Calculated properties

## Ca8Cu2In (C2/m)
DFT (r2SCAN) results
mean atomic volume: 31.9 Å³/atom